Simulation summary

r2SCAN + one-dimensional multiphonon theory with HSE06 coupling predicts that Mg on Ga's site next to a vacancy of N in wurtzite GaN (space group P63mc) (net spin 1 μB at charge +1 and 0 μB at charge 0) (remark: one charge is never the lowest (negative U); such values missed their lab check badly, and real capture can be far faster) has a direct MPE hole capture cross section at room temperature (initial charge 0) of 1.2e-16 cm².
DD-r2SCAN + one-dimensional multiphonon theory with HSE06 coupling predicts that the C_{Al} defect in α-Al₂O₃ (space group R-3c) (net spin 1 μB at charge 0 and 0 μB at charge -1) (remark: it has rearranged away from the named sites; other routes probably dominate; such values missed their lab check badly, and real capture can be far faster) has a direct MPE hole capture cross section at room temperature (initial charge -1) of 1.1e-24 cm².
DD-r2SCAN + one-dimensional multiphonon theory with HSE06 coupling predicts that Mn on Ti's site in anatase TiO2 (space group I41/amd) (net spin 3 μB at charge 0 and 4 μB at charge -1) (remark: other routes probably dominate; such values missed their lab check badly, and real capture can be far faster) has a direct nonradiative multiphonon electron capture cross section at room temperature, initial charge state 0 of 6.5e-20 cm².
DD-r2SCAN + one-dimensional multiphonon theory with HSE06 coupling gives the W_{Al} defect in AlN (net spin 2 μB at charge +1 and 3 μB at charge 0) (remark: the spin is unsure; the carrier changes its orbital on the way; from an extrapolated curve; other routes probably dominate; such values missed their lab check badly, and real capture can be far faster) a direct nonradiative multiphonon electron capture cross section at room temperature, initial charge state +1 of 2.9e-18 cm².
HSE06 + one-dimensional multiphonon theory gives interstitial Mo in zinc-blende GaAs (space group F-43m) (net spin 1 μB at charge +1 and 0 μB at charge 0) (remark: other routes probably dominate; such values missed their lab check badly, and real capture can be far faster) a direct nonradiative multiphonon electron capture cross section at room temperature, initial charge state +1 of 5.2e-18 cm², a direct nonradiative multiphonon electron capture cross section at T = 150 K, initial charge state +1 of 3e-19 cm², a direct nonradiative multiphonon electron capture cross section at T = 450 K, initial charge state +1 of 2.7e-17 cm², a nonradiative electron capture coefficient at room temperature, direct multiphonon emission, for a center initially in charge state +1 of 2.5e-10 cm³/s and an activation energy of the electron capture cross-section near 300 K, charge state +1 of 0.11 eV.
HISS + one-dimensional multiphonon theory with HSE06 coupling gives the Au_{Zr} defect in monoclinic ZrO₂ (net spin 1 μB at charge -2 and 0 μB at charge -3, in a metastable form at charge -3) (remark: depends on where the coupling is taken; such values missed their lab check badly, and real capture can be far faster) a direct nonradiative multiphonon electron capture cross section at room temperature, initial charge state -2 of 7.2e-18 cm².
r2SCAN + one-dimensional multiphonon theory with HSE06 coupling predicts that the Mg_{Si}-Si_{C} associate in 4H-SiC (on the hexagonal site of Si and the quasi-cubic site of C, net spin 2 μB at charge +2 and 1 μB at charge +1, in a metastable form at charge +2) (remark: it has rearranged away from the named sites; one charge is never the lowest (negative U); from an extrapolated curve; other routes probably dominate; such values missed their lab check badly, and real capture can be far faster) has a direct nonradiative multiphonon electron capture cross section at room temperature, initial charge state +2 of 2.7e-23 cm².
r2SCAN + one-dimensional multiphonon theory with HSE06 coupling gives F on O's site in cubic Y2O3 (space group Ia-3) (net spin 0 μB at charge +1 and 1 μB at charge 0) (remark: from an extrapolated curve; such values missed their lab check badly, and real capture can be far faster) a direct nonradiative multiphonon electron capture cross section at room temperature, initial charge state +1 of 6.6e-15 cm².